reaction Mo((CH3)3CN)2* → Mo(CH3C(CH2)(CH3)N)((CH3)3CN)* + H* on Mo(110) by RPBE//rev-vdW-DF2 (remark: a ligand is bound by another atom than usual) => ETS − EIS, with the adsorbed reactant as initial state 0.79 eV
cyclo[CH(CH2CH3)CH2CH2CH2CH2]* → cyclo[C(CH2CH3)CH2CH2CH2CH2]* + H* on Ru(10-15) by optB88-vdW//rev-vdW-DF2 (remark: the same calculation in rev-vdW-DF2 missed its lab check) => ETS − EIS, with the adsorbed reactant as initial state 0.53 eV, transition-state energy relative to the gas-phase reactant -0.58 eV
surface reaction Mo(PF3)2(ad) → Mo(PF3)(ad) + PF3(ad) on Si-terminated MoSi2(10-11) (hexagonal phase) by rev-vdW-DF2 (remark: this method missed its lab check; only an estimate, as no saddle converged) => ETS − EIS, with the adsorbed reactant as initial state 1.36 eV
surface reaction RhCl(CO)2(ads) → RhCl(CO)(ads) + CO(ads) on Rh(111) at an initial CO coverage of 7.9 nm⁻², slab cell with a surface area of 1.01 nm² by r2SCAN+rVV10//rev-vdW-DF2 (remark: the same calculation in rev-vdW-DF2 missed its lab check on clean surfaces' barriers; an adsorbed state may be short-lived; the slab's lower magnetic state isn't used) => ETS − EIS, with the adsorbed reactant as initial state 0.33 eV
SiH2Cl_ads → SiH2_ads + Cl_ads on silicon-terminated tetragonal WSi2(112) by RPBE//rev-vdW-DF2 => ETS − EIS, with the adsorbed reactant as initial state 0.64 eV
the reaction HCO* → CO* + H* on Si-terminated C49-TiSi2(021) (axes a < c < b) by optB88-vdW//rev-vdW-DF2 (remark: the same calculation in rev-vdW-DF2 missed its lab check) => ETS − EIS, with the adsorbed reactant as initial state 0.96 eV
surface reaction CH3CH(CH3)NCHCH_ads → CH3CH(CH3)N_ads + C2H2_ads at the Ni/Si-terminated (111) surface of NiSi by optB88-vdW//rev-vdW-DF2 (remark: the same calculation in rev-vdW-DF2 missed its lab check; the surface itself rearranges) => ETS − EIS, with the adsorbed reactant as initial state 1.35 eV
reaction Al(CH3CH(CH2)CH3)2(N(CH3)2)* → Al(CH3CH(CH2)CH3)2* + N(CH3)2* on Al-terminated Al3Ti(110) by r2SCAN+rVV10//rev-vdW-DF2 (remark: the same calculation in rev-vdW-DF2 missed its lab check) => ETS − EIS, with the adsorbed reactant as initial state 0.88 eV, transition-state energy relative to the gas-phase reactant -1.08 eV
CH3CH(CH3)NCCH2_ads → CH3C(CH3)NCCH2_ads + H_ads on silicon-terminated NiSi2(111) by optB88-vdW//rev-vdW-DF2 (remark: the same calculation in rev-vdW-DF2 missed its lab check) => ETS − EIS, with the adsorbed reactant as initial state 0.92 eV, transition-state energy relative to the gas-phase reactant -1.32 eV
MoO(NH2)Cl4* → MoO(NH2)Cl3* + Cl* on the Mo/N-terminated β-Mo2N(001) surface by rev-vdW-DF2 (remark: this method missed its lab check) => ETS − EIS, with the adsorbed reactant as initial state 0.07 eV
Al–N(CH3)2 bond scission in Al(N(CH3)2)2F* yielding Al(N(CH3)2)F* and N(CH3)2* on the Al/Ir-terminated IrAl(110) slab by rev-vdW-DF2 (remark: this method missed its lab check) => ETS − EIS, with the adsorbed reactant as initial state 0.85 eV, transition-state energy relative to the gas-phase reactant -2.13 eV
AlH(CH3)Cl(ads) → Al(CH3)Cl(ads) + H(ads) on NiAl(110) with mixed Al/Ni termination by rev-vdW-DF2 (remark: this method missed its lab check) => ETS − EIS, with the adsorbed reactant as initial state 0.08 eV, transition-state energy relative to the gas-phase reactant -1.86 eV